When the (110) surface of Nb2WMo8 in C2/m (9.3 Å film) is calculated with DFT (PBEsol), the density of states within about 0.2 eV of the Fermi energy is 0.889 states/eV per atom.
We ran DFT (PBEsol) on AuAgCu2 in Pmmm and found that its density of states within about 0.2 eV of the Fermi energy is 0.275 states/eV per atom, its Fermi-surface average of v_F is 10.21 10⁵ m/s, its Hill-averaged shear modulus G_H is 43.97 GPa, its aggregate Young's modulus Y (VRH) is 120.5 GPa, its Poisson's ratio (Voigt–Reuss–Hill average) is 0.370 and its v_L (polycrystal) is 4.094 km s⁻¹.
We ran DFT (PBEsol) on a (11-20)-oriented CrMo3C2N2 surface in P3m1 (5.6-Å-thick slab) and found that its density of states within about 0.2 eV of the Fermi energy is 0.647 states/eV per atom, its spin polarization near the Fermi level is 1.26 % and its largest local spin magnetic moment μ_spin is 0.968 μ_B.
We ran MS-PBEl on the (100) surface of YScAs in P4/nmm (6.1 Å film) and found that its density of states within about 0.2 eV of the Fermi energy is 1.178 states/eV per atom.
When a (100)-oriented CaGa2Al2 surface in P4/nmm (6.4-Å-thick slab) is calculated with rVV10, the density of states within about 0.2 eV of the Fermi energy is 0.517 states/eV per atom.
We ran vdW-DF3-opt1 on La2NiAl4Ge2 in I4/mmm and found that its density of states within about 0.2 eV of the Fermi energy is 0.554 states/eV per atom.
We ran DFT (PBEsol) on HfAgGe2 in P4/nmm and found that its density of states within about 0.2 eV of the Fermi energy is 0.391 states/eV per atom, its Hill-averaged shear modulus G_H is 65.86 GPa, its aggregate Young's modulus Y (VRH) is 168.0 GPa, its elastic stiffness c11 is 198.5 GPa, its elastic stiffness c12 is 107.9 GPa and its elastic stiffness c13 is 85.94 GPa.
We ran r²SCAN+SOC on the (100) surface of Ti2Pt2In in P4/mbm (11.0 Å film) and found that its density of states within about 0.2 eV of the Fermi energy is 0.889 states/eV per atom.
We ran DFT (PBEsol) on a (110)-oriented LaYAgZn surface in P4mm (5.1-Å-thick slab) and found that its density of states within about 0.2 eV of the Fermi energy is 1.359 states/eV per atom.
We ran DFT (PBEsol) on PoSe3 in Im-3m and found that its density of states within about 0.2 eV of the Fermi energy is 0.565 states/eV per atom and its Fermi-surface average of v_F is 12.84 10⁵ m/s.
When a (100)-oriented Hf2TaMoSi2 surface in Pmn21 (3.5-Å-thick slab) is calculated with r2SCAN meta-GGA, the density of states within about 0.2 eV of the Fermi energy is 0.858 states/eV per atom.
When a (101)-oriented Ga2Sn2Bi surface in I4/mmm (3.8-Å-thick slab) is calculated with r2SCAN meta-GGA, the density of states within about 0.2 eV of the Fermi energy is 0.569 states/eV per atom.
We ran DFT-LDA on a (001) film of CaIn2Ir4Ge4 (about 13 Å thick (on the ordered crystal's own axes)) and found that its density of states within about 0.2 eV of the Fermi energy is 0.431 states/eV per atom.
We ran r²SCAN+SOC on a (010)-oriented ZrMoSi surface in Pnma (7.0-Å-thick slab) and found that its density of states within about 0.2 eV of the Fermi energy is 0.555 states/eV per atom.
When the (101) surface of Mn2Co4Ga2C in I4/mmm (4.2 Å film) is calculated with r2SCAN meta-GGA, the density of states within about 0.2 eV of the Fermi energy is 0.583 states/eV per atom, the spin polarization near the Fermi level is -47.77 % and the largest local spin magnetic moment μ_spin is 3.543 μ_B.
We ran DFT (PBEsol) on the (100) surface of SrCuNiP2 in I-4m2 (10.0 Å film) and found that its density of states within about 0.2 eV of the Fermi energy is 0.370 states/eV per atom.